Simulation summary

formula & case & functional & ZPE [eV] \\
\hline
gaseous MoCl5(py) & name: pentachloro(pyridine)molybdenum & ωB97X-D3(BJ) & 2.707 \\
gaseous TiH(vinyl)3⁺ & doublet, rearranged, cation of: hydridotrivinyltitanium & ωB97X-D3(BJ) & 3.707 \\
gaseous BMe3(SMe2)⁺ & doublet, cation of: (dimethyl sulfide)trimethylboron & ωB97X-D3(BJ) & 5.223 \\
gaseous LaCl3(PMe3) & name: trichloro(trimethylphosphine)lanthanum & ωB97X-D3(BJ) & 3.210 \\
gaseous Mg(SiMe3)Cl⁻ & doublet, anion of: chloro(trimethylsilyl)magnesium & ωB97X-D3(BJ) & 3.043 \\
gaseous Cr(CO)5(OH2)⁻ & doublet, in loosely held pieces, anion of: aquapentacarbonylchromium & ωB97X-D3(BJ) & 1.756 \\
gaseous WCl5(NEt2)⁻ & doublet, anion of: pentachloro(diethylamido)tungsten & ωB97X-D3(BJ) & 4.003 \\
gaseous W(CO)5(py) & name: pentacarbonyl(pyridine)tungsten & ωB97X-D3(BJ) & 3.631 \\